Simulation summary

Task: estimate the HSE06-D3(BJ)//r2SCAN+rVV10 result for tricarbonyl(trimethylenemethane)ruthenium adsorbed on a full inhibitor layer of (dimethylamino)trimethylsilane (bound by SiMe3(NMe2) + H* → SiC3H9* + C2H7N; 2.7 per nm²) on amorphous Al2O3 with 7.2 OH per nm² (1.11 nm² cell) (remark: not checked against measurements; one patch of a glass that a learned potential made; the slab has a lower form).
Answer: molecular adsorption energy (negative if bound) -0.70 eV

Q: What does ωB97M-V//r2SCAN+rVV10 give for RuO4 adsorbed on a full inhibitor layer of pivalic acid (bound by tBuCOOH + OH* → C5H9O2* + H2O; 0.7 per nm²) on methylated amorphous SiO2 with 2.8 Si-CH3/nm² and 1.4 OH/nm² (model of SiOCH) (lateral cell area: 1.45 nm²) (remark: not checked against measurements; one patch of a glass that a learned potential made; the slab may have a lower form)?
A: The molecular adsorption energy (negative if bound) is -0.60 eV.

Q: What does optB88-vdW//r2SCAN+rVV10 give for MoO2Cl2 adsorbed on a full inhibitor layer of (dimethylamino)trimethylsilane (bound by SiMe3(NMe2) + H* → SiC3H9* + C2H7N; 2.5 per nm²) on amorphous HfO2 film surface with an areal OH density of 6.7/nm² (lateral cell area: 1.19 nm²) (remark: not checked against measurements; one patch of a glass that a learned potential made)?
A: The molecular adsorption energy (negative if bound) is -1.09 eV.

Q: What does rev-vdW-DF2//r2SCAN+rVV10 give for MoOCl4 adsorbed on a full inhibitor layer of ethanol (bound by EtOH → C2H5O* + ½ H2; 6.7 per nm²) on clean (100) surface of TiN (lateral cell area: 1.78 nm²) (remark: not checked against measurements; the adsorbed precursor is ionized, so this holds only at about one per cell)?
A: The molecular adsorption energy (negative if bound) is -1.41 eV.

Task: estimate the r2SCAN+rVV10 result for tetrakis(dimethylamido)hafnium adsorbed on a full inhibitor layer of iodoethane (bound by EtI → C2H4* + I* + ½ H2; 2.7 per nm²), less one molecule per cell, on bare W(110) (1.48 nm² cell) (remark: not checked against measurements; the reference layer relaxed to a lower form).
Answer: molecular adsorption energy (negative if bound) -1.06 eV

Task: estimate the HSE06-D3(BJ)//r2SCAN+rVV10 result for HfCl4 adsorbed on a full inhibitor layer of (dimethylamino)trimethylsilane (bound by SiMe3(NMe2) + H* → SiC3H9* + C2H7N; 2.0 per nm²), less one molecule per cell, on β-Si3N4(0001) with 6.0 OH and 6.0 NH per nm² (1.50 nm² cell) (remark: not checked against measurements; includes a rearrangement of the surface; the slab has a lower form).
Answer: molecular adsorption energy (negative if bound) -2.00 eV

Q: What does RPBE//r2SCAN+rVV10 give for isopropanol adsorbed on bare Ru(0001) slab (lateral cell area: 1.01 nm²) (remark: not checked against measurements)?
A: The molecular adsorption energy (negative if bound) is 0.03 eV.

Task: estimate the RPBE//r2SCAN+rVV10 result for dicarbonyl(methylcyclopentadienyl)(nitrosyl)molybdenum adsorbed on bare Pt(111) slab (lateral cell area: 1.07 nm²) (remark: not checked against measurements; its electronic state is in doubt).
Answer: molecular adsorption energy (negative if bound) -0.56 eV

Q: What does optB88-vdW//r2SCAN+rVV10 give for tricarbonyl(cycloheptatriene)molybdenum adsorbed on a full inhibitor layer of trimethoxy(propyl)silane (bound by Si(nPr)(OMe)3 → SiC5H13O2* + CH2O* + ½ H2; 2.0 per nm²) on bare Mo(110) (1.54 nm² cell) (remark: not checked against measurements; it binds more strongly between the inhibitors)?
A: The molecular adsorption energy (negative if bound) is -0.94 eV.

Task: estimate the rev-vdW-DF2//r2SCAN+rVV10 result for H2O adsorbed on a full inhibitor layer of 3-hexyne (bound by hexyne + H* → C6H11*; 2.7 per nm²) on amorphous TiO2 film surface with an areal OH density of 4.1/nm² (lateral cell area: 1.46 nm²) (remark: r2SCAN+rVV10 missed its lab check on layers' densities and losses; one patch of a glass that a learned potential made).
Answer: molecular adsorption energy (negative if bound) -0.73 eV

Q: What does optB88-vdW//r2SCAN+rVV10 give for bis(cyclopentadienyl)ruthenium adsorbed on a full inhibitor layer of aniline (bound by aniline → C6H6N* + ½ H2; 5.4 per nm²) on bare Cu(111) (1.48 nm² cell) (remark: not checked against measurements)?
A: The molecular adsorption energy (negative if bound) is -0.57 eV.

Task: estimate the rev-vdW-DF2//r2SCAN+rVV10 result for TiCl4 adsorbed on bare Co(0001) slab (lateral cell area: 0.84 nm²) (remark: this method missed its lab check on desorption).
Answer: molecular adsorption energy (negative if bound) -2.35 eV